tetragonal AgGaS2, (110)-oriented surface, 4.0 Å slab
functional: LDA
electron affinity: 4.1 eV